Simulation summary

rVV10 run on Sc₂In₂Se₅S (Cm, #8) finished: E_form = -1.10 eV per atom